{"formula": "Ba2SrTi3O9", "sg": "#99", "xc": "rigid-ion Morse (force field)", "remark": "doubtful", "minimum optical phonon frequency ω_min at the Γ point (imaginary modes negative) [1/cm]": 101.7}
{"formula": "C15 ThRu2", "case": "+2% isotropic strain within the (001) plane", "xc": "r2SCAN", "minimum optical phonon frequency ω_min at the Γ point (imaginary modes negative) [1/cm]": 32.71}